VCrSe₄ (P2/m) was studied in BEEF-vdW (remark: doubtful: it includes the strain energy of another functional's geometry), where its energy of mixing ΔE_mix (reference states: VSe₂ and CrSe₂, both in space group P-3m1) equals 11.61 meV/atom.